DFT results

* PbSiGe2 (P3m1), (11-20) surface, 10.4 Å film: DFT (PBEsol) mean nearest-neighbor separation 2.477 Å, film thickness (nucleus to nucleus) 9.151 Å, minimum interatomic distance 2.357 Å
* hexagonal C1 N2 Ti1 W2(112̄0) (P6̄m2, No. 187), d_slab = 4.3 Å: DFT (PBEsol) mean nearest-neighbor separation 2.034 Å, film thickness (nucleus to nucleus) 2.687 Å, minimum interatomic distance 1.973 Å
* trigonal Lu1 N3 Sc2(101̄0) (P3̄m1, No. 164), d_slab = 11.2 Å: DFT (PBEsol) mean nearest-neighbor separation 2.123 Å, film thickness (nucleus to nucleus) 9.682 Å, minimum interatomic distance 1.972 Å
* tetragonal niobium monophosphide (NbP) (I4₁md, No. 109), (110) slab, d_slab = 4.7 Å: DFT (PBEsol) mean nearest-neighbor separation 2.484 Å, film thickness (nucleus to nucleus) 3.773 Å, minimum interatomic distance 2.451 Å